Simulation summary

| Crystal | Symmetry | Functional | Total magnetic moment per atom [μB/atom] |
|---|---|---|---|
| Na2Sr2PbO5 | C2 | DFT-r2SCAN | 0.00 |